First-principles data

Q: What does r2SCAN+rVV10 with HSE06 band edges give for Gd substituting for Na in NaBr·2H2O in P2_1/c (remark: further charges may be stable)?
A: The zero phonon line (hole capture at charge +1) is 4.11 eV, the relaxation energy (hole capture at charge +1) is 1.32 eV, the mean phonon energy (hole capture at charge +1) is 115 meV, the classical barrier to nonradiative capture (hole capture at charge +1) is 1.47 eV, the emission peak if radiative (hole capture at charge +1) is 2.79 eV and the emission width at 300 K (hole capture at charge +1) is 0.93 eV.

Q: What does r2SCAN with HSE06 band edges give for a Te-on-Ge antisite in Ge(TeO3)2 in P2_1/c (remark: further charges may be stable)?
A: The zero phonon line (electron capture at charge +1) is 2.80 eV, the relaxation energy (electron capture at charge +1) is 1.23 eV, the mean phonon energy (electron capture at charge +1) is 67 meV, the classical barrier to nonradiative capture (electron capture at charge +1) is 0.50 eV, the emission peak if radiative (electron capture at charge +1) is 1.57 eV and the emission width at 300 K (electron capture at charge +1) is 0.73 eV.